Calculated properties

crystal & symmetry & method & result \\
\hline
K3AuSe2 & R-3c, #167 & r2SCAN+rVV10 & mh* (ab plane) 14 m₀; mh* (∥ c) 2.4 m₀ \\
Pb2TcF8 & C2/m, #12 & r2SCAN meta-GGA & a-axis hole effective mass 21 m₀; hole effective mass along b 37 m₀ \\
CaThBr6 & C2/m, #12 & r2SCAN+rVV10 & m*h (∥ [10−1]) 1.7 m₀; m*h (∥ [101]) 4.0 m₀; hole effective mass along b 6.1 m₀ \\
LaBr3 & Cmcm, #63 & r2SCAN+rVV10 & mh* (∥ c) 0.42 m₀; a-axis hole effective mass 1.7 m₀; hole effective mass along b 2.8 m₀ \\
K3LiU3S8 & R-3m, #166 & r2SCAN+rVV10 & mh* (ab plane) 4.9 m₀ \\
GdAlCl6 & C2, #5 & r2SCAN+rVV10 & effective mass of holes at 18° to the ab-plane normal 1.4 m₀; mh* (18° from a) 7.4 m₀; hole effective mass along b 15 m₀ \\
Cs2AcPuS4 & P2/m, #10 & r2SCAN+rVV10 & hole effective mass along b 2.6 m₀; mh* (6° from a) 5.0 m₀; effective mass of holes at 6° to the ab-plane normal 17 m₀ \\
C2H9B3Cl2N4 & P-1, #2 & r2SCAN+rVV10 & hole effective mass at 17° from the b axis 2.7 m₀; mh* (16° from a) 8.0 m₀ \\
C14H15NO2S & P-1, #2 & r2SCAN+rVV10 & hole effective mass at 3° from [110] 4.4 m₀; mh* (⊥ ab plane) 21 m₀ \\
ThCl4 & I4_1/amd, #141 & r2SCAN+rVV10 & mh* (ab plane) 2.5 m₀; mh* (∥ c) 0.54 m₀ \\
C6H6ClNO2 & P2_1/m, #11 & r2SCAN+rVV10 & hole effective mass along b 0.99 m₀; hole effective mass at 2° from [10−1] 16 m₀ \\
C2H8Cl2CoN4S2 & Cc, #9 & r2SCAN+rVV10 & mh* (2° from a) 2.6 m₀; effective mass of holes at 2° to the ab-plane normal 12 m₀; hole effective mass along b 21 m₀ \\